Computed values

According to r2SCAN+rVV10, the (3 1 1) surface of Pb7SnTe8 in Fm-3m (outermost layer a half layer of Pb, subsurface 4 Te, from the bulk band edges) has a CBM depth below vacuum of 3.6 eV.

At the r2SCAN level, a defect pair of F substituting for O and a Hf monovacancy in monoclinic HfO2 shows a lowest energy found at a separation of 3.57 Å relative to the nearest-neighbor pair (charge state -3) of 0.98 eV, a lowest energy found at a separation of 3.73 Å relative to the nearest-neighbor pair (charge state -3) of 1.10 eV, a lowest energy found at a separation of 3.92 Å relative to the nearest-neighbor pair (charge state -3) of 1.07 eV, a lowest energy found at a separation of 4.28 Å relative to the nearest-neighbor pair (charge state -3) of 1.06 eV, a lowest energy found at a separation of 4.52 Å relative to the nearest-neighbor pair (charge state -3) of 1.14 eV and a lowest energy found at a separation of 4.77 Å relative to the nearest-neighbor pair (charge state -3) of 1.03 eV.